B3LYP-D4/C-PCM with no outer waters run on [TiF4(H2O)2]- in aqueous media, octahedral, spin multiplicity 2 finished: minimum titanium-to-fluorine bond distance = 1.896 angstrom, d_max(Ti–F) = 1.946 angstrom, r(Ti–O_water) = 2.299 angstrom
B3LYP-D4/C-PCM with no outer waters run on aqueous [TiF3(H2O)3], octahedral, doublet finished: minimum titanium-to-fluorine bond distance = 1.878 angstrom, d_max(Ti–F) = 1.923 angstrom, distance from Ti to the nearest coordinated water oxygen = 2.169 angstrom, maximum Ti–O(water) bond length = 2.275 angstrom
B3LYP-D4/C-PCM with no outer waters run on aqueous [TiF5(H2O)]²⁻, octahedral, doublet finished: minimum titanium-to-fluorine bond distance = 1.926 angstrom, d_max(Ti–F) = 2.009 angstrom, r(Ti–O_water) = 2.291 angstrom